Relaxed structures from a DFT study of P at the coincidence interface of Mo(110) with N-terminated WC-type TaN(0001)

They can include metastable forms and reference structures, such as a clean host or a free molecule. Learned potentials proposed many of the starting structures, and made any amorphous part.

A slab (Mo88N56PTa42), relaxed in r2SCAN with the first 43 atoms held:
187
Lattice="0 7.7175 0 -13.6428 0 0 0 0 34.03" pbc="T T F"
Ta -7.311 0.34 13.397
Ta -13.247 1.516 13.412
Ta -2.503 2.002 13.376
Ta -5.38 2.527 13.371
Ta -8.296 3.112 13.43
Ta -0.578 4.255 13.393
Ta -3.467 4.739 13.373
Ta -6.343 5.292 13.394
Ta -12.262 6.477 13.447
Ta -1.54 6.986 13.381
Ta -4.421 7.488 13.366
Ta -10.272 0.92 13.471
Ta -11.268 3.704 13.487
Ta -9.288 5.874 13.455
N -6.949 1.996 14.668
N -7.91 4.771 14.691
N -5.987 6.945 14.685
N -8.869 7.511 14.684
N -12.034 0.483 14.808
N -1.248 0.929 14.797
N -4.09 1.382 14.767
N -9.873 2.564 14.752
N -13.005 3.226 14.801
N -2.207 3.646 14.785
N -5.044 4.138 14.751
N -0.305 5.943 14.792
N -3.147 6.373 14.777
N -10.993 5.407 14.867
Mo -2.553 1.939 16.229
Mo -5.4 2.187 16.242
Mo -0.736 4.326 16.245
Mo -3.5 4.634 16.224
Mo -1.613 6.983 16.233
Mo -4.436 7.294 16.222
Mo -13.432 1.659 16.27
Mo -9.119 4.539 16.331
Mo -6.352 4.677 16.347
Mo -12.505 6.724 16.314
Mo -10.798 1.793 16.408
Mo -8.129 2.03 16.39
Mo -9.86 7.12 16.394
Mo -7.203 7.239 16.376
Mo -11.783 4.179 16.456
N -1.126 0.949 6.517
N -4.05 1.506 6.498
N -6.978 2.057 6.526
N -12.822 3.147 6.547
N -2.1 3.708 6.506
N -5.026 4.263 6.503
N -7.952 4.81 6.543
N -0.153 5.907 6.531
N -3.075 6.466 6.499
N -6.002 7.019 6.512
N -11.849 0.388 6.557
N -9.9 2.596 6.564
N -10.874 5.349 6.565
N -8.927 7.561 6.555
Ta -2.455 2.037 7.529
Ta -5.386 2.59 7.528
Ta -3.431 4.795 7.524
Ta -6.364 5.345 7.542
Ta -1.481 6.996 7.541
Ta -4.408 7.552 7.521
Ta -7.342 0.38 7.556
Ta -10.269 0.921 7.598
Ta -13.179 1.476 7.572
Ta -8.32 3.133 7.577
Ta -11.24 3.676 7.6
Ta -0.508 4.236 7.557
Ta -9.295 5.885 7.591
Ta -12.21 6.433 7.588
N -1.174 0.915 9.124
N -4.11 1.458 9.104
N -7.051 2.009 9.132
N -2.151 3.668 9.113
N -5.092 4.213 9.109
N -8.027 4.767 9.15
N -0.198 5.879 9.139
N -3.13 6.421 9.105
N -6.072 6.968 9.118
N -11.9 0.367 9.166
N -9.969 2.568 9.173
N -12.867 3.125 9.156
N -10.935 5.325 9.175
N -9 7.525 9.162
Ta -7.361 0.352 10.521
Ta -13.203 1.473 10.536
Ta -2.483 2.011 10.493
Ta -5.409 2.554 10.493
Ta -8.336 3.112 10.542
Ta -0.534 4.226 10.519
Ta -3.458 4.762 10.489
Ta -6.385 5.311 10.509
Ta -1.508 6.977 10.504
Ta -4.433 7.515 10.487
Ta -10.284 0.916 10.566
Ta -11.256 3.676 10.572
Ta -9.31 5.872 10.559
Ta -12.229 6.434 10.555
N -4.101 1.441 11.929
N -2.164 3.663 11.944
N -5.073 4.197 11.937
N -3.132 6.407 11.933
N -6.044 6.954 11.939
N -11.914 0.385 12.007
N -1.191 0.92 11.956
N -7.022 2.002 11.95
N -9.959 2.572 12.016
N -12.886 3.145 11.994
N -8.001 4.766 11.974
N -10.94 5.336 12.027
N -0.218 5.894 11.973
N -8.981 7.523 11.99
Mo -0.841 0.588 18.5
Mo -6.301 0.715 18.499
Mo -3.57 0.691 18.468
Mo -1.761 3.201 18.494
Mo -7.238 3.285 18.497
Mo -4.478 3.283 18.475
Mo -13.584 5.706 18.545
Mo -8.167 5.83 18.524
Mo -2.661 5.809 18.478
Mo -5.395 5.855 18.478
Mo -11.797 0.554 18.599
Mo -9.062 0.661 18.602
Mo -12.704 3.115 18.622
Mo -9.969 3.194 18.627
Mo -10.876 5.729 18.61
Mo -5.41 1.982 20.731
Mo -2.686 1.954 20.729
Mo -3.594 4.539 20.719
Mo -6.313 4.552 20.744
Mo -4.5 7.117 20.733
Mo -1.783 7.087 20.746
Mo -13.607 1.928 20.776
Mo -10.859 1.925 20.822
Mo -8.117 1.96 20.796
Mo -11.785 4.496 20.818
Mo -9.029 4.508 20.794
Mo -0.877 4.512 20.763
Mo -12.696 7.067 20.788
Mo -9.938 7.077 20.808
Mo -7.211 7.111 20.756
Mo -3.6 0.672 22.945
Mo -11.786 0.643 23.012
Mo -9.029 0.638 23.013
Mo -6.319 0.663 22.972
Mo -0.878 0.657 22.987
Mo -12.695 3.225 23.013
Mo -9.942 3.217 23.019
Mo -7.208 3.24 23.011
Mo -4.52 3.243 22.961
Mo -1.795 3.233 22.979
Mo -13.614 5.793 23.004
Mo -10.867 5.792 23.014
Mo -8.113 5.781 23.011
Mo -5.423 5.8 22.956
Mo -2.701 5.808 22.959
Mo -8.101 1.937 25.218
Mo -2.712 1.947 25.213
Mo -13.607 1.95 25.237
Mo -5.414 1.99 25.209
Mo -9.003 4.518 25.234
Mo -3.665 4.544 25.178
Mo -0.914 4.519 25.229
Mo -7.172 7.03 25.22
Mo -12.696 7.076 25.246
Mo -9.944 7.073 25.231
Mo -4.505 7.106 25.158
Mo -1.787 7.104 25.215
Mo -10.856 1.928 25.25
Mo -11.76 4.511 25.255
P -5.464 5.743 27.114
Mo -4.562 3.269 27.245
Mo -6.335 0.643 27.298
Mo -3.609 0.68 27.323
Mo -0.891 0.658 27.347
Mo -12.703 3.238 27.342
Mo -7.235 3.169 27.278
Mo -1.821 3.21 27.325
Mo -13.636 5.797 27.341
Mo -10.843 5.788 27.349
Mo -8.093 5.775 27.262
Mo -2.76 5.808 27.276
Mo -11.777 0.628 27.354
Mo -9.026 0.658 27.35
Mo -9.907 3.175 27.363

A slab (Mo89N56Ta42), relaxed in r2SCAN with the first 43 atoms held:
187
Lattice="0 7.7175 0 -13.6428 0 0 0 0 34.03" pbc="T T F"
Ta -7.311 0.34 13.397
Ta -13.247 1.516 13.412
Ta -2.503 2.002 13.376
Ta -5.38 2.527 13.371
Ta -8.296 3.112 13.43
Ta -0.578 4.255 13.393
Ta -3.467 4.739 13.373
Ta -6.343 5.292 13.394
Ta -12.262 6.477 13.447
Ta -1.54 6.986 13.381
Ta -4.421 7.488 13.366
Ta -10.272 0.92 13.471
Ta -11.268 3.704 13.487
Ta -9.288 5.874 13.455
N -6.949 1.996 14.668
N -7.91 4.771 14.691
N -5.987 6.945 14.685
N -8.869 7.511 14.684
N -12.034 0.483 14.808
N -1.248 0.929 14.797
N -4.09 1.382 14.767
N -9.873 2.564 14.752
N -13.005 3.226 14.801
N -2.207 3.646 14.785
N -5.044 4.138 14.751
N -0.305 5.943 14.792
N -3.147 6.373 14.777
N -10.993 5.407 14.867
Mo -2.553 1.939 16.229
Mo -5.4 2.187 16.242
Mo -0.736 4.326 16.245
Mo -3.5 4.634 16.224
Mo -1.613 6.983 16.233
Mo -4.436 7.294 16.222
Mo -13.432 1.659 16.27
Mo -9.119 4.539 16.331
Mo -6.352 4.677 16.347
Mo -12.505 6.724 16.314
Mo -10.798 1.793 16.408
Mo -8.129 2.03 16.39
Mo -9.86 7.12 16.394
Mo -7.203 7.239 16.376
Mo -11.783 4.179 16.456
N -1.132 0.948 6.516
N -4.057 1.505 6.497
N -6.985 2.055 6.525
N -12.827 3.146 6.546
N -2.106 3.707 6.506
N -5.033 4.262 6.503
N -7.958 4.808 6.541
N -0.158 5.906 6.531
N -3.081 6.465 6.499
N -6.009 7.018 6.511
N -11.854 0.387 6.556
N -9.906 2.595 6.563
N -10.88 5.348 6.564
N -8.933 7.56 6.553
Ta -2.459 2.037 7.529
Ta -5.389 2.589 7.528
Ta -3.434 4.794 7.524
Ta -6.367 5.344 7.541
Ta -1.484 6.996 7.541
Ta -4.411 7.551 7.521
Ta -7.345 0.38 7.555
Ta -10.272 0.921 7.597
Ta -13.183 1.475 7.572
Ta -8.322 3.134 7.575
Ta -11.243 3.676 7.599
Ta -0.511 4.236 7.556
Ta -9.298 5.886 7.59
Ta -12.213 6.433 7.587
N -1.174 0.916 9.124
N -4.11 1.458 9.103
N -7.051 2.01 9.131
N -2.152 3.669 9.113
N -5.091 4.213 9.109
N -8.026 4.768 9.149
N -0.198 5.879 9.139
N -3.13 6.421 9.105
N -6.072 6.968 9.117
N -11.901 0.367 9.165
N -9.969 2.568 9.173
N -12.868 3.125 9.156
N -10.935 5.325 9.175
N -9 7.526 9.161
Ta -7.361 0.352 10.521
Ta -13.203 1.473 10.535
Ta -2.484 2.011 10.493
Ta -5.41 2.554 10.493
Ta -8.336 3.112 10.542
Ta -0.534 4.226 10.519
Ta -3.459 4.762 10.489
Ta -6.386 5.311 10.508
Ta -1.509 6.977 10.504
Ta -4.434 7.515 10.486
Ta -10.285 0.916 10.566
Ta -11.257 3.676 10.572
Ta -9.311 5.872 10.558
Ta -12.23 6.434 10.555
N -4.101 1.441 11.929
N -2.165 3.663 11.944
N -5.074 4.196 11.936
N -3.132 6.407 11.933
N -6.044 6.954 11.939
N -11.914 0.385 12.007
N -1.192 0.92 11.956
N -7.023 2.002 11.95
N -9.959 2.572 12.016
N -12.886 3.145 11.994
N -8.002 4.765 11.974
N -10.94 5.336 12.027
N -0.218 5.893 11.973
N -8.982 7.523 11.99
Mo -0.844 0.588 18.502
Mo -6.301 0.714 18.5
Mo -3.572 0.691 18.469
Mo -1.763 3.202 18.491
Mo -7.237 3.285 18.497
Mo -4.478 3.281 18.478
Mo -13.586 5.706 18.543
Mo -8.164 5.83 18.523
Mo -2.663 5.81 18.478
Mo -5.396 5.855 18.48
Mo -11.799 0.554 18.596
Mo -9.061 0.662 18.601
Mo -12.705 3.116 18.619
Mo -9.968 3.194 18.625
Mo -10.876 5.73 18.608
Mo -2.693 1.95 20.738
Mo -5.41 1.981 20.732
Mo -3.595 4.537 20.724
Mo -6.312 4.552 20.75
Mo -4.504 7.113 20.74
Mo -1.785 7.084 20.743
Mo -13.612 1.927 20.773
Mo -10.862 1.927 20.817
Mo -8.114 1.958 20.796
Mo -11.788 4.495 20.811
Mo -9.031 4.51 20.792
Mo -0.881 4.513 20.762
Mo -12.697 7.068 20.784
Mo -9.939 7.077 20.805
Mo -7.212 7.11 20.76
Mo -11.788 0.646 23.006
Mo -9.04 0.652 23
Mo -6.316 0.659 22.979
Mo -3.601 0.662 22.955
Mo -0.876 0.654 22.983
Mo -12.695 3.226 23.009
Mo -9.943 3.221 23.012
Mo -7.206 3.24 23.005
Mo -4.52 3.244 22.974
Mo -1.788 3.226 22.971
Mo -13.616 5.793 23.001
Mo -10.87 5.798 23.007
Mo -8.116 5.79 23.015
Mo -5.427 5.795 22.972
Mo -2.706 5.807 22.969
Mo -10.861 1.929 25.244
Mo -8.112 1.942 25.211
Mo -13.603 1.951 25.231
Mo -5.41 1.967 25.205
Mo -2.697 1.955 25.2
Mo -11.756 4.512 25.241
Mo -9.017 4.509 25.219
Mo -3.627 4.525 25.193
Mo -0.9 4.522 25.227
Mo -12.699 7.081 25.238
Mo -9.95 7.079 25.228
Mo -7.221 7.06 25.219
Mo -4.525 7.087 25.191
Mo -1.792 7.103 25.222
Mo -6.315 0.654 27.337
Mo -3.611 0.661 27.35
Mo -0.886 0.67 27.344
Mo -12.69 3.231 27.338
Mo -9.913 3.179 27.349
Mo -7.24 3.19 27.289
Mo -1.803 3.232 27.327
Mo -4.547 3.266 27.261
Mo -13.614 5.804 27.334
Mo -10.855 5.796 27.339
Mo -8.098 5.762 27.279
Mo -5.397 5.835 27.284
Mo -2.741 5.849 27.337
Mo -11.776 0.648 27.353
Mo -9.038 0.646 27.363

A slab (Mo89N56PTa42), relaxed in r2SCAN with the first 43 atoms held:
188
Lattice="0 7.7175 0 -13.6428 0 0 0 0 34.03" pbc="T T F"
Ta -7.311 0.34 13.397
Ta -13.247 1.516 13.412
Ta -2.503 2.002 13.376
Ta -5.38 2.527 13.371
Ta -8.296 3.112 13.43
Ta -0.578 4.255 13.393
Ta -3.467 4.739 13.373
Ta -6.343 5.292 13.394
Ta -12.262 6.477 13.447
Ta -1.54 6.986 13.381
Ta -4.421 7.488 13.366
Ta -10.272 0.92 13.471
Ta -11.268 3.704 13.487
Ta -9.288 5.874 13.455
N -6.949 1.996 14.668
N -7.91 4.771 14.691
N -5.987 6.945 14.685
N -8.869 7.511 14.684
N -12.034 0.483 14.808
N -1.248 0.929 14.797
N -4.09 1.382 14.767
N -9.873 2.564 14.752
N -13.005 3.226 14.801
N -2.207 3.646 14.785
N -5.044 4.138 14.751
N -0.305 5.943 14.792
N -3.147 6.373 14.777
N -10.993 5.407 14.867
Mo -2.553 1.939 16.229
Mo -5.4 2.187 16.242
Mo -0.736 4.326 16.245
Mo -3.5 4.634 16.224
Mo -1.613 6.983 16.233
Mo -4.436 7.294 16.222
Mo -13.432 1.659 16.27
Mo -9.119 4.539 16.331
Mo -6.352 4.677 16.347
Mo -12.505 6.724 16.314
Mo -10.798 1.793 16.408
Mo -8.129 2.03 16.39
Mo -9.86 7.12 16.394
Mo -7.203 7.239 16.376
Mo -11.783 4.179 16.456
N -1.133 0.95 6.516
N -4.057 1.507 6.497
N -6.985 2.057 6.525
N -12.828 3.148 6.546
N -2.107 3.709 6.506
N -5.033 4.264 6.503
N -7.959 4.81 6.542
N -0.159 5.908 6.531
N -3.082 6.467 6.499
N -6.009 7.02 6.511
N -11.855 0.389 6.556
N -9.907 2.597 6.564
N -10.881 5.35 6.565
N -8.933 7.562 6.554
Ta -2.457 2.038 7.529
Ta -5.388 2.59 7.527
Ta -3.433 4.795 7.523
Ta -6.366 5.345 7.541
Ta -1.483 6.996 7.54
Ta -4.41 7.552 7.521
Ta -7.344 0.381 7.556
Ta -10.271 0.921 7.597
Ta -13.181 1.476 7.571
Ta -8.321 3.134 7.576
Ta -11.241 3.676 7.599
Ta -0.509 4.237 7.556
Ta -9.297 5.886 7.59
Ta -12.211 6.433 7.587
N -1.173 0.915 9.124
N -4.109 1.458 9.103
N -7.05 2.009 9.131
N -2.151 3.668 9.113
N -5.091 4.213 9.109
N -8.026 4.767 9.149
N -0.197 5.879 9.139
N -3.129 6.421 9.105
N -6.071 6.968 9.117
N -11.9 0.367 9.166
N -9.968 2.568 9.173
N -12.867 3.125 9.156
N -10.934 5.325 9.175
N -8.999 7.525 9.162
Ta -7.361 0.352 10.521
Ta -13.203 1.473 10.535
Ta -2.483 2.011 10.493
Ta -5.409 2.554 10.493
Ta -8.336 3.112 10.542
Ta -0.534 4.226 10.519
Ta -3.458 4.762 10.489
Ta -6.385 5.311 10.508
Ta -1.508 6.977 10.504
Ta -4.433 7.515 10.486
Ta -10.284 0.916 10.566
Ta -11.256 3.676 10.572
Ta -9.31 5.872 10.558
Ta -12.229 6.434 10.555
N -4.101 1.441 11.929
N -2.164 3.663 11.944
N -5.073 4.197 11.937
N -3.132 6.407 11.933
N -6.044 6.954 11.939
N -11.914 0.385 12.007
N -1.191 0.92 11.955
N -7.022 2.002 11.95
N -9.959 2.572 12.016
N -12.885 3.145 11.994
N -8.001 4.765 11.974
N -10.94 5.336 12.027
N -0.218 5.893 11.973
N -8.982 7.523 11.99
Mo -0.848 0.585 18.502
Mo -6.303 0.712 18.497
Mo -3.577 0.692 18.471
Mo -1.767 3.2 18.495
Mo -7.241 3.28 18.494
Mo -4.485 3.28 18.483
Mo -13.591 5.705 18.543
Mo -8.167 5.827 18.526
Mo -2.667 5.808 18.477
Mo -5.398 5.856 18.479
Mo -11.801 0.552 18.597
Mo -9.062 0.66 18.604
Mo -12.711 3.115 18.618
Mo -9.973 3.195 18.623
Mo -10.879 5.729 18.608
Mo -5.416 1.979 20.742
Mo -2.694 1.95 20.734
Mo -3.604 4.539 20.727
Mo -4.505 7.116 20.742
Mo -1.793 7.092 20.743
Mo -13.616 1.924 20.771
Mo -10.872 1.919 20.812
Mo -8.127 1.941 20.786
Mo -11.794 4.49 20.811
Mo -9.036 4.497 20.794
Mo -6.319 4.548 20.755
Mo -0.891 4.512 20.763
Mo -12.704 7.061 20.786
Mo -9.949 7.066 20.804
Mo -7.219 7.098 20.762
Mo -11.793 0.639 23.001
Mo -3.617 0.647 22.98
Mo -0.89 0.646 22.99
Mo -9.048 0.651 23.003
Mo -6.327 0.652 22.994
Mo -12.708 3.216 22.996
Mo -9.961 3.215 23.018
Mo -7.225 3.232 23.016
Mo -4.513 3.228 22.972
Mo -1.799 3.216 22.968
Mo -13.622 5.792 22.993
Mo -10.876 5.785 23.01
Mo -8.137 5.793 23.016
Mo -5.422 5.797 22.978
Mo -2.707 5.798 22.982
Mo -13.609 1.938 25.223
Mo -10.885 1.928 25.234
Mo -8.143 1.923 25.242
Mo -5.417 1.935 25.217
Mo -2.697 1.947 25.219
Mo -11.787 4.51 25.247
Mo -0.875 4.509 25.213
Mo -3.607 4.554 25.191
Mo -7.23 7.032 25.208
Mo -12.709 7.074 25.243
Mo -9.975 7.079 25.23
Mo -1.803 7.1 25.24
Mo -9.044 4.486 25.264
Mo -6.306 4.485 25.269
Mo -4.524 7.102 25.258
Mo -9.085 0.626 27.338
Mo -6.42 0.561 27.34
Mo -1.769 3.233 27.326
Mo -4.413 3.299 27.337
Mo -8.214 5.769 27.326
Mo -2.646 5.808 27.314
Mo -11.8 0.615 27.36
Mo -3.629 0.739 27.386
Mo -0.877 0.691 27.351
Mo -7.211 3.118 27.394
Mo -9.98 3.169 27.363
Mo -12.703 3.251 27.359
Mo -10.86 5.773 27.368
Mo 0.001 5.806 27.357
P -5.42 1.932 29.01

A slab (Mo88N56PTa42), relaxed in r2SCAN with the first 43 atoms held:
187
Lattice="0 7.7175 0 -13.6428 0 0 0 0 34.03" pbc="T T F"
Ta -7.311 0.34 13.397
Ta -13.247 1.516 13.412
Ta -2.503 2.002 13.376
Ta -5.38 2.527 13.371
Ta -8.296 3.112 13.43
Ta -0.578 4.255 13.393
Ta -3.467 4.739 13.373
Ta -6.343 5.292 13.394
Ta -12.262 6.477 13.447
Ta -1.54 6.986 13.381
Ta -4.421 7.488 13.366
Ta -10.272 0.92 13.471
Ta -11.268 3.704 13.487
Ta -9.288 5.874 13.455
N -6.949 1.996 14.668
N -7.91 4.771 14.691
N -5.987 6.945 14.685
N -8.869 7.511 14.684
N -12.034 0.483 14.808
N -1.248 0.929 14.797
N -4.09 1.382 14.767
N -9.873 2.564 14.752
N -13.005 3.226 14.801
N -2.207 3.646 14.785
N -5.044 4.138 14.751
N -0.305 5.943 14.792
N -3.147 6.373 14.777
N -10.993 5.407 14.867
Mo -2.553 1.939 16.229
Mo -5.4 2.187 16.242
Mo -0.736 4.326 16.245
Mo -3.5 4.634 16.224
Mo -1.613 6.983 16.233
Mo -4.436 7.294 16.222
Mo -13.432 1.659 16.27
Mo -9.119 4.539 16.331
Mo -6.352 4.677 16.347
Mo -12.505 6.724 16.314
Mo -10.798 1.793 16.408
Mo -8.129 2.03 16.39
Mo -9.86 7.12 16.394
Mo -7.203 7.239 16.376
Mo -11.783 4.179 16.456
N -1.131 0.949 6.517
N -4.055 1.506 6.498
N -6.983 2.056 6.526
N -12.826 3.148 6.547
N -2.105 3.708 6.507
N -5.031 4.263 6.503
N -7.957 4.809 6.543
N -0.158 5.908 6.531
N -3.08 6.466 6.5
N -6.007 7.019 6.512
N -11.853 0.388 6.557
N -9.905 2.596 6.564
N -10.879 5.349 6.565
N -8.932 7.561 6.554
Ta -2.457 2.037 7.529
Ta -5.388 2.59 7.528
Ta -3.433 4.795 7.524
Ta -6.365 5.344 7.542
Ta -1.482 6.996 7.541
Ta -4.41 7.552 7.522
Ta -7.344 0.38 7.556
Ta -10.271 0.921 7.597
Ta -13.181 1.476 7.572
Ta -8.321 3.133 7.576
Ta -11.241 3.676 7.599
Ta -0.509 4.236 7.557
Ta -9.297 5.885 7.591
Ta -12.211 6.433 7.587
N -1.173 0.915 9.124
N -4.109 1.458 9.104
N -7.05 2.01 9.132
N -2.151 3.668 9.113
N -5.091 4.213 9.109
N -8.026 4.768 9.15
N -0.197 5.879 9.139
N -3.129 6.421 9.106
N -6.071 6.968 9.118
N -11.9 0.367 9.166
N -9.968 2.568 9.173
N -12.867 3.125 9.156
N -10.934 5.325 9.175
N -8.999 7.526 9.162
Ta -7.361 0.352 10.521
Ta -13.202 1.473 10.536
Ta -2.483 2.011 10.494
Ta -5.409 2.554 10.493
Ta -8.336 3.112 10.542
Ta -0.533 4.226 10.519
Ta -3.458 4.762 10.489
Ta -6.385 5.311 10.509
Ta -1.508 6.977 10.504
Ta -4.433 7.515 10.487
Ta -10.284 0.916 10.566
Ta -11.256 3.676 10.572
Ta -9.31 5.872 10.559
Ta -12.229 6.434 10.555
N -4.101 1.441 11.929
N -2.164 3.663 11.944
N -5.073 4.196 11.937
N -3.132 6.407 11.933
N -6.044 6.954 11.939
N -11.914 0.385 12.007
N -1.191 0.92 11.956
N -7.022 2.002 11.95
N -9.959 2.572 12.016
N -12.885 3.145 11.994
N -8.001 4.766 11.974
N -10.94 5.336 12.027
N -0.218 5.893 11.973
N -8.981 7.523 11.99
Mo -0.841 0.586 18.5
Mo -6.303 0.709 18.496
Mo -3.575 0.685 18.474
Mo -1.764 3.195 18.496
Mo -7.237 3.281 18.496
Mo -4.481 3.277 18.48
Mo -13.588 5.703 18.547
Mo -8.163 5.825 18.526
Mo -2.66 5.802 18.477
Mo -5.398 5.851 18.474
Mo -11.802 0.553 18.598
Mo -9.06 0.657 18.603
Mo -12.705 3.117 18.622
Mo -9.972 3.194 18.626
Mo -10.876 5.726 18.611
Mo -5.41 1.969 20.738
Mo -2.683 1.951 20.73
Mo -3.595 4.535 20.722
Mo -4.49 7.117 20.734
Mo -1.779 7.096 20.732
Mo -13.622 1.931 20.79
Mo -10.868 1.916 20.818
Mo -8.126 1.937 20.788
Mo -11.793 4.489 20.815
Mo -9.032 4.493 20.795
Mo -6.313 4.542 20.754
Mo -0.878 4.512 20.765
Mo -12.696 7.063 20.789
Mo -9.95 7.06 20.803
Mo -7.207 7.084 20.775
Mo -4.507 3.208 22.945
Mo -2.676 5.807 22.942
Mo -9.05 0.643 22.995
Mo -6.319 0.626 22.957
Mo -3.607 0.644 22.965
Mo -11.79 0.653 23.007
Mo -0.878 0.655 22.985
Mo -12.697 3.221 23.009
Mo -9.959 3.227 23.023
Mo -7.215 3.214 23
Mo -1.796 3.22 22.992
Mo -13.617 5.808 23.001
Mo -10.863 5.789 23.026
Mo -8.139 5.793 23.01
Mo -5.412 5.759 22.994
P -3.515 4.641 24.945
Mo -5.462 1.828 25.189
Mo -8.15 1.901 25.177
Mo -13.609 1.956 25.247
Mo -2.701 2.011 25.193
Mo -6.286 4.422 25.241
Mo -0.864 4.537 25.237
Mo -7.214 7.037 25.201
Mo -4.492 7.047 25.175
Mo -9.969 7.078 25.23
Mo -10.866 1.94 25.265
Mo -11.794 4.53 25.254
Mo -9.005 4.477 25.272
Mo -12.69 7.106 25.256
Mo -1.798 7.137 25.256
Mo -4.409 3.746 26.928
Mo -8.926 0.656 27.319
Mo -3.669 0.892 27.338
Mo -9.952 3.202 27.317
Mo -1.74 3.266 27.312
Mo -10.826 5.814 27.346
Mo -8.155 5.827 27.285
Mo -2.646 5.924 27.278
Mo -11.779 0.655 27.371
Mo -0.858 0.729 27.378
Mo -12.683 3.267 27.376
Mo -13.629 5.857 27.374
Mo -6.688 2.096 27.465
Mo -5.826 7.466 27.488
